{"formula": "monoclinic Hf₂Zr₂SeS₃Te₄", "sg": "Cm", "xc": "SevenNet-0 (machine-learned potential)", "remark": "doubtful: it includes the strain energy of another functional's geometry", "formation energy [eV per atom]": -1.13}
{"formula": "monoclinic InAl₅As₆", "sg": "C2", "xc": "GGA-PBEsol", "formation energy [eV per atom]": -0.39}
{"formula": "orthorhombic Zr₈Fe₃Pt", "sg": "C222", "xc": "optPBE-vdW", "remark": "doubtful: it includes the strain energy of another functional's geometry", "formation energy [eV per atom]": -0.31}
{"formula": "monoclinic TaMo₃Se₆Te₂", "sg": "Cm", "xc": "vdW-DF3-opt1", "remark": "doubtful: it includes the strain energy of another functional's geometry", "formation energy [eV per atom]": -0.59}
{"formula": "AgBiSF2", "sg": "Cmcm", "xc": "HSE", "formation energy [eV per atom]": -1.38}
{"formula": "monoclinic SnGeBi₄Te₈", "sg": "P2/m", "xc": "rVV10", "formation energy [eV per atom]": -0.22}
{"formula": "monoclinic Ga₃N₂P", "sg": "C2", "xc": "OFR2", "remark": "doubtful: it includes the strain energy of another functional's geometry", "formation energy [eV per atom]": -0.45}
{"formula": "CsLi2BiBr6", "sg": "R-3", "xc": "LDA", "remark": "doubtful: it includes the strain energy of another functional's geometry", "formation energy [eV per atom]": -1.53}
{"formula": "Ba3Zn2Pb4", "sg": "C2/m", "xc": "HSE", "formation energy [eV per atom]": -0.52}
{"formula": "Sr4Cu4Sb3As", "sg": "I4mm", "xc": "HSE", "remark": "doubtful: it includes the strain energy of another functional's geometry", "formation energy [eV per atom]": -0.78}
{"formula": "orthorhombic La₃Co", "sg": "Pnma", "xc": "r2SCAN+rVV10", "formation energy [eV per atom]": -0.03}
{"formula": "tetragonal PbTe₃", "sg": "P4/nmm", "xc": "GGA-PBEsol", "formation energy [eV per atom]": -0.13}
{"formula": "tetragonal GaMoO₄F", "sg": "P4/nmm", "xc": "SCAN+rVV10", "remark": "doubtful: it includes the strain energy of another functional's geometry", "formation energy [eV per atom]": -2.27}
{"formula": "rhombohedral SnZrO₃", "sg": "R3̄", "xc": "HSE", "remark": "doubtful: it includes the strain energy of another functional's geometry", "formation energy [eV per atom]": -2.59}
{"formula": "monoclinic Cu₄In₂SnSb", "sg": "Pm", "xc": "MACE-MPA-0 (machine-learned potential)", "formation energy [eV per atom]": 0.04}
{"formula": "orthorhombic Hf₄RhPd", "sg": "Cmmm", "xc": "GGA-PBEsol", "formation energy [eV per atom]": -0.56}